Simulation summary

When BaRe₂O₈ (barium perrhenate) in Fddd is calculated with r²SCAN, the formation energy is -2.21 eV/atom.
We ran r²SCAN on Al2SnO5 in Cm and found that its formation energy is -2.68 eV/atom.
When Au1 Mg3 Rb1 Te4 in R3̄m is calculated with HSEsol, the formation energy is -0.90 eV/atom.
We ran r²SCAN on Hf5 O13 Sc2 in R3 and found that its formation energy is -3.77 eV/atom.
We ran r2SCAN+rVV10 on Bi6Sn4Te5 in P-3m1 and found that its formation energy is -0.17 eV/atom.
We ran r2SCAN+rVV10 on InAlS2 in Cc and found that its formation energy is -0.93 eV/atom.
We ran r2SCAN+rVV10 on BPH6 in R3 and found that its formation energy is -0.09 eV/atom.
We ran r2SCAN+rVV10 on NF₃ (nitrogen trifluoride) in P6₃ and found that its formation energy is -0.57 eV/atom.
We ran r²SCAN on Sr3Ti3O8 in Pmma and found that its formation energy is -3.28 eV/atom.
When PbBiAsF2 in R3m is calculated with rev-vdW-DF2, the formation energy is -1.41 eV/atom.
We ran r2SCAN+rVV10 on Al2 Be2 In2 S7 Se1 in P1 and found that its formation energy is -1.04 eV/atom.
We ran r²SCAN on As4 Cd1 Rb2 Zn4 in Cmcm and found that its formation energy is -0.44 eV/atom.
We ran HSE06 on Ca1 Ge1 K5 O8 P1 in P2₁ and found that its formation energy is -2.14 eV/atom.
We ran r²SCAN on Cu₂O (cuprous oxide) in Fd3̄m and found that its formation energy is -0.27 eV/atom. Experimentally, Cu2O (Pn-3m) has a formation enthalpy of -0.578 eV/atom.
We ran HSE06 on Ge1 H1 La1 Zn1 in P3m1 and found that its formation energy is -0.76 eV/atom.
We ran r²SCAN on Hf2 Re3 Ta1 in P4₃32 and found that its formation energy is -0.43 eV/atom.
When In1 Nb6 Si1 in P4̄ is calculated with r²SCAN, the formation energy is -0.14 eV/atom.
We ran r²SCAN on Re14RuOs in P3m1 and found that its formation energy is -0.03 eV/atom.
When Ce1 Co1 Fe1 Ni3 in P6̄m2 is calculated with r²SCAN, the formation energy is -0.14 eV/atom.
When As1 Li1 Ni1 O4 in P2/c is calculated with r2SCAN+U, the formation energy is -1.55 eV/atom.
When LaIn14As in P4/mmm is calculated with r2SCAN+rVV10, the formation energy is -0.22 eV/atom.
We ran PBEsol on Cu1 H6 Li2 Pd1 in Fm3̄m and found that its formation energy is -0.24 eV/atom.
We ran r2SCAN+rVV10 on Hf3 Nd1 S6 in C2/m and found that its formation energy is -1.93 eV/atom.
We ran HSE06 on Pd3 Te4 Tl2 in Fddd and found that its formation energy is -0.45 eV/atom.